Simulation summary

r2SCAN run on ZrTaRe2 [No. 225] finished: formation energy = -0.4 eV per atom
r2SCAN+U run on AgCoF3 [P21/m] finished: D_calc = 5.99 g/cm³, decomposition energy ΔEd (compound minus competing phases) = 12 meV atom⁻¹
PBE run on Ba2GdTaO6 [I4/m] finished: formation energy = -3.1 eV per atom
r2SCAN run on LiCaH3 [No. 74] finished: magnetization M = 0.0 μ_B/atom
r2SCAN run on RbZnIn2P3 [No. 156] finished: volume per atom = 26 Å^3/atom
HSE06 run on MgBe2O3 [No. 36] finished: calculated electronic band gap = 7.2 eV
r2SCAN+rVV10 run on Cs2CaYbCl6 [No. 225] finished: magnetization M = 0.0 μ_B/atom
PBE run on TaOsGe [No. 62] finished: formation energy = -0.2 eV per atom
r2SCAN run on Li3LuF6 [No. 36] finished: volume per atom = 11 Å^3/atom
r2SCAN run on Zr8Au4C3 [R-3m] finished: formation energy = -0.6 eV per atom
r2SCAN run on K3Hg11 [Immm] finished: formation energy = -0.2 eV per atom
r2SCAN+D4 run on (HClO)(Cl2) [No. 4] finished: formation energy = -0.3 eV per atom
r2SCAN run on AgAc2O4 [I4/mmm] finished: formation energy = -2.7 eV per atom
PBE run on Mn4O3S [No. 23] finished: formation energy = -1.2 eV per atom
r2SCAN+U run on LiNiTaO4 [No. 74] finished: magnetization M = 0.0 μ_B/atom
r2SCAN+rVV10 run on MgHgTe2 [No. 26] finished: volume per atom = 34 Å^3/atom